Calculated properties

SCAN+rVV10 run on VS2 (space group R3m), -3.6% uniaxial strain along [1-100], other dimensions held finished: density of states N(E) averaged over approximately EF ± 0.2 eV = 0.196 states/eV per atom, average vF = 1.743 10⁵ m/s, spin polarization P close to the Fermi level = -62.96 %, highest spin magnetic moment among all atomic sites = 0.962 μ_B
rSCAN run on CuPtNiAl3 (space group P4mm, #99) finished: density of states N(E) averaged over approximately EF ± 0.2 eV = 0.277 states/eV per atom